1. amorphous SiO2 film surface with an areal OH density of 4.1/nm², reaction O-H* + MoO2Cl2 → O-MoO2Cl* + HCl at a full inhibitor layer of butanoic acid (bound by nPrCOOH + OH* → C4H7O2* + H2O; 3.4 per nm²), less one molecule per cell,, supercell area 1.45 nm², p_gas = 10 Pa: transition-state theory on HSE06-D3(BJ)//r2SCAN+rVV10 (remark: not checked against measurements; one patch of a glass that a learned potential made; the slab has a lower form; with estimated vibrations) Arrhenius E_a of the reaction from the adsorbed state at 400 °C 0.52 eV, log10[k(400 °C)/s⁻¹] for the adsorbed precursor state reacting 9.3, log10 of the rate constant of the reverse reaction in s⁻¹ at 400 °C 11.4, log10 of the reactive sticking coefficient at 400 °C -2.8
2. H_i in a melt-quenched a-InGaZnO4 model, dT/dt = -3 K/ps during the quench, -1 charge state, H–Ga and H–In bond lengths 1.63 and 2.13 Å, shortest H···O distance 2.55 Å: r²SCAN (remark: a learned potential made the glass; this method's wavenumbers just missed their lab check) highest hydrogen mode frequency, harmonic 1672 cm^-1, Bader charge on H -0.45 e
3. monoclinic HfO2, Zr on the Hf site, neutral charge state, isotropic average: HSE06 (partly with r2SCAN force constants) + T-matrix and Boltzmann transport (remark: the same calculation in r2SCAN missed its lab check; the host's anharmonic force constants fit less well than usual) κ_lat(300 K) at a defect concentration of 1×10¹⁷ cm⁻³ 13.1 W/m-K, phonon heat conductivity for 1 × 10¹⁸ defects per cubic centimetre at room temperature 13.1 W/m-K, κ_ph (T = 300 K, n_def = 1 × 10¹⁹ cm⁻³) 13.0 W/m-K, lattice thermal conductivity at room temperature for a defect concentration of 1 × 10²⁰ cm⁻³ 12.6 W/m-K, lattice thermal conductivity κ_L (300 K, 1e21 defects/cm³) 10.5 W/m-K